{"formula": "amorphous Al2O3 capacitor with TiN(001) electrodes", "case": "Al atom (bonded to 1 N at 1.81 Å and 3 O at 1.81 to 1.84 Å; bonded to the added N; 3.6 Å into the amorphous Al2O3 from the electrode's outer plane) at N on O's site (2.1 Å into the amorphous Al2O3 from the electrode's outer plane) in a stack", "xc": "PBEsol ΔSCF on r2SCAN geometries", "remark": "atoms' shifts narrowly missed their lab check; one small model of the interface; the stack has a lower, rebuilt form; the oxide's binding energies are probably too high", "core-level Al 2p binding energy (from the Fermi level, calibrated to one measured line) [eV]": 75.30}
{"formula": "amorphous Al2O3 MIM capacitor with Mo(110) electrodes", "case": "Al atom (bonded to 6 O at 1.85 to 2.09 Å; 3.0 Å into the amorphous Al2O3 from the electrode's outer plane) in a stack", "xc": "r2SCAN ΔSCF", "remark": "atoms' shifts narrowly missed their lab check; one small model of the interface; the stack has a lower, rebuilt form; the oxide's binding energies are probably too high", "core-level Al 2p binding energy (from the Fermi level, calibrated to one measured line) [eV]": 75.02}
{"formula": "o-Hf0.5Zr0.5O2(100) on a-SiO2", "case": "added Al atom (bonded to 5 O at 1.77 to 2.02 Å; 1.5 Å into the orthorhombic Hf0.5Zr0.5O2 from the interface) at an O vacancy with 2 Al in place of Hf and Zr beside it (charge +2; 1.2 Å into the orthorhombic Hf0.5Zr0.5O2 from the interface) in a stack", "xc": "PBEsol ΔSCF on HSE06 geometries", "remark": "atoms' shifts narrowly missed their lab check; one small model of the interface; the alloy is an ordered stand-in", "core-level Al 2p binding energy (from the valence band maximum of orthorhombic Hf0.5Zr0.5O2, calibrated to one measured line) [eV]": 73.21}